Calculated properties

According to PBEsol on HSE06 geometries, an N vacancy (charge -1; 3.3 Å into the Al0.25Ga0.75N from the interface at the N face (000-1) of Al0.25Ga0.75N; nearest its centre are Ga at 1.8 Å, Ga at 1.9 Å and Ga at 1.9 Å) in a stack of Si3N4 on the polar faces of Al0.25Ga0.75N (remark: atoms' shifts narrowly missed their lab check; one small model of the interface) has an initial-state Ga 2p binding energy shift due to the defect, for a single atom 1.8 Å from the defect centre of 0.02 eV, a change in Ga 2p binding energy on introducing the defect (initial-state model, single atom, lower in value of 2 kinds of site 1.9 Å from the defect centre) of -0.12 eV, a defect-induced Ga 2p core-level binding energy shift (initial-state approximation, single atom at 1.9 Å from the defect centre, higher-valued of 2 groups there) of 0.07 eV, an initial-state N 1s binding energy shift due to the defect, for a single atom 2.5 Å from the defect centre of -1.70 eV, an initial-state Al 2p binding energy shift due to the defect, for a single atom 2.7 Å from the defect centre of -0.69 eV and an initial-state N 1s binding energy shift due to the defect, for a single atom 2.9 Å from the defect centre of -0.14 eV. According to PBEsol on HSE06 geometries, an N vacancy (charge 0; spin moment 1 μB; 4.0 Å into the Al0.25Ga0.75N from the interface at the Ga face (0001) of Al0.25Ga0.75N; nearest its centre are Ga at 1.9 Å, Al at 1.9 Å and Ga at 2.0 Å) in a stack of Al₂O₃-covered Al₀.₂₅Ga₀.₇₅N(0001) (remark: atoms' shifts narrowly missed their lab check; one small model of the interface; the glass has partly ordered) has an initial-state Ga 2p binding energy shift due to the defect, for a single atom 1.9 Å from the defect centre of 0.18 eV, an initial-state Al 2p binding energy shift due to the defect, for a single atom 1.9 Å from the defect centre of 0.66 eV, an initial-state Ga 2p binding energy shift due to the defect, for a single atom 2.0 Å from the defect centre of 0.05 eV, an initial-state Al 2p binding energy shift due to the defect, for a single atom 2.0 Å from the defect centre of 0.54 eV, an initial-state N 1s binding energy shift due to the defect, for a single atom 3.0 Å from the defect centre of 0.23 eV and a defect-induced initial-state N 1s core-level shift averaged over 2 atoms at 3.1 Å from the defect centre, 3rd highest of the 3 groups at that distance of 0.06 eV. According to PBEsol on HSE06 geometries, C on O's site with added H (charge +7; 4.6 Å into the amorphous InGaZnO4 from the interface; nearest its centre are O at 1.4 Å, C at 1.6 Å and H at 1.6 Å) in a stack of amorphous Al2O3 on amorphous InGaZnO4 (remark: atoms' shifts narrowly missed their lab check; one small model of the interface; includes a wider rearrangement of the stack; an unsure alignment; atoms move off their sites) has a change in Ga 2p binding energy on introducing the defect (initial-state model, single atom, lower in value of 2 kinds of site 3.7 Å from the defect centre) of 0.40 eV, a defect-induced Ga 2p core-level binding energy shift (initial-state approximation, single atom at 3.7 Å from the defect centre, higher-valued of 2 groups there) of 1.60 eV, an initial-state In 3d binding energy shift due to the defect, for a single atom 3.9 Å from the defect centre of 0.65 eV, an initial-state Zn 2p binding energy shift due to the defect, for a single atom 4.0 Å from the defect centre of 1.10 eV and an initial-state O 1s binding energy shift due to the defect, for a single atom 4.0 Å from the defect centre of 0.43 eV.